Computed values

At the r²SCAN level, Hf1 Mg2 O4 [Fd-3m, #227] shows a bulk modulus B0 of 157 GPa.

At the r2SCAN+U level, CoMnFeO4 [P4122] shows a bulk modulus B0 of 173 GPa.

According to r²SCAN, C1 Ge1 Hf1 Nb1 [P-3m1, #164] has a bulk modulus B0 of 183 GPa.

At the r2SCAN+U level, Mn2 O24 P6 Sn1 V3 [P1, #1] shows a bulk modulus B0 of 143 GPa.

At the r²SCAN level, Ba1 Cu1 O5 Sm2 [Pnma, #62] shows a bulk modulus B0 of 126 GPa.

At the r²SCAN level, Ge3 Ir4 Sr2 Zr1 [P-4m2, #115] shows a bulk modulus B0 of 129 GPa.

According to r²SCAN, Ag4(SO4)Te [P213] has a bulk modulus B0 of 44 GPa.

At the r²SCAN level, Hf4Co3Ir [R-3m] shows a bulk modulus B0 of 169 GPa.

At the r²SCAN level, Nb3 Rh2 V3 [R32, #155] shows a bulk modulus B0 of 220 GPa.

At the r²SCAN level, Ba2IrPd3Sn4 [P-4m2] shows a bulk modulus B0 of 78 GPa.

According to r²SCAN, Pd4 Pt4 Sn1 [I4/mmm, #139] has a bulk modulus B0 of 215 GPa.

According to r²SCAN, Al3 Ni12 Si1 [P4/mmm, #123] has a bulk modulus B0 of 211 GPa.